Calculated properties

Task: estimate the r2SCAN+D3(BJ) result for Cs2ThBr2Cl3I in Fmm2.
Answer: formation energy -2.3 eV atom⁻¹